Calculated properties

| compound | space group | case | functional | result |
|---|---|---|---|---|
| Li3NbO4 | I-42m | at the lattice parameters of Li3VO4 | DFT-PBEsol | bulk modulus B0 87 GPa |
| TiSnTaS6 | P3m1 | [11-20] axis strained uniaxially by -1% | HSE06+D3(BJ) | N(E) within ~0.2 eV of EF 0.222 states/eV per atom; E_strain 0.891 meV atom⁻¹; uniaxial stress (tension positive) -1.591 GPa |
| AgScSeS | R3m | - | PET-OMAD-S (machine-learned potential) | V/N 19.7 Å³/atom |
| Li8SnSiO8 | Amm2 | - | evGW@r2SCAN | theoretical direct band gap 7.263 eV |